Computed values

HgSn2ZnS4 (C2/m) / DFT (r2SCAN) / mh* (harmonic average over directions): 0.339 m_e
HfSn3S6Se2 (R-3m) / DFT (PBEsol) (remark: doubtful) / mh* (harmonic average over directions): 0.808 m_e
AgHg2BS4 (I-4) / hybrid DFT (HSE06) (remark: doubtful) / mh* (harmonic average over directions): 0.327 m_e
BaBi2B2O7 (R32) / mTASK / mh* (harmonic average over directions): 1.211 m_e
AgAlSeTe (I212121) / DFT (PBEsol) / mh* (harmonic average over directions): 0.302 m_e / GH: 17.23 GPa / modulus of elasticity (Hill average): 46.70 GPa / Poisson's ratio (Voigt–Reuss–Hill average): 0.355 / polycrystalline longitudinal sound velocity: 3.816 km s⁻¹
O4SiSn (P2221) / AM05 / mh* (harmonic average over directions): 2.663 m_e
CsBrF2 (P63/mmc) / DFT (PBEsol) (remark: doubtful) / mh* (harmonic average over directions): 3.311 m_e
CaTe5Zn4 (I-4m2) / TASK / mh* (harmonic average over directions): 0.639 m_e
Cd2HgS4Zn (P-42m) / HLE17 / mh* (harmonic average over directions): 0.492 m_e
platinum diarsenide (C2/c) / DFT (PBEsol) (remark: doubtful) / mh* (harmonic average over directions): 0.993 m_e
Cs2H4KRb (Cmmm) / hybrid DFT (HSE06) (remark: doubtful) / mh* (harmonic average over directions): 0.755 m_e
BaSrCa2S8 (P2) / DFT (PBEsol) / mh* (harmonic average over directions): 0.619 m_e / GH: 17.20 GPa / modulus of elasticity (Hill average): 45.73 GPa / Γ-point frequency of the computational cell's topmost phonon branch: 449.0 cm^-1 / enthalpy of mixing ΔH_mix from the P2/c end members SrCaS4 and BaCaS4: 3.391 meV per atom / Poisson's ratio (Voigt–Reuss–Hill average): 0.330
Al3As4Ga2P (R3m) / TASK / mh* (harmonic average over directions): 0.260 m_e
Ag2GeOTe2 (Cmc21) / r²SCAN+rVV10 (remark: doubtful: the gap is so narrow that the bands may be inverted) / mh* (harmonic average over directions): 0.555 m_e
Sb4Se5Te (Cm) / r²SCAN+D3(BJ) (remark: doubtful: the gap is so narrow that the bands may be inverted) / mh* (harmonic average over directions): 0.496 m_e
AlCuSTe (I212121) / DFT (r2SCAN) / mh* (harmonic average over directions): 0.416 m_e